Simulation summary

1. the reaction Ti(CH3CH(CH3)O)2* → Ti(CH3CH(CH3)O)* + CH3CH(CH3)O* on Si-terminated C54-TiSi2(111): r2SCAN+rVV10//rev-vdW-DF2 (remark: this method puts whole depositions too far uphill) ΔE$_{rxn}$ (species adsorbed separately) 0.04 eV
2. the reaction CH2CNH* → CH2CN* + H* on Si-terminated IrSi(011) (axes b < a < c): rev-vdW-DF2 (remark: not checked against measurements) ΔE$_{rxn}$ (species adsorbed separately) 0.43 eV
3. amorphous SiO$_{2}$ with 4.1 OH per 100 Å² of surface, reaction [C4H12NSi]* + Mo(PhEt)2 → [C4H12NSi]Mo(PhEt)* + PhEt (Mo(PhEt)2 = bis(ethylbenzene)molybdenum) at a full inhibitor layer of bis(dimethylamino)dimethylsilane (bound by SiMe2(NMe2)2 + H* → SiC4H12N* + C2H7N; 2.1 per nm²), cell footprint 1.45 nm²: rev-vdW-DF2//r2SCAN+rVV10 (remark: not checked against measurements; one patch of a glass that a learned potential made; the slab has a lower form) overall reaction energy, separated reactants to separated products 1.86 eV
4. CH3C(CH)N* dissociation to CH3C(C)N* + H* at the (0001) surface of cobalt: RPBE//rev-vdW-DF2 (remark: not checked against measurements) ΔE$_{rxn}$ (species adsorbed separately) 0.13 eV